First-principles data

At the r²SCAN+rVV10 level, Rb2Tl2Te3 [C2/m] shows an ε″ (interband, 3 eV) of 4.3 and an ε″ (interband, 5 eV) of 6.9.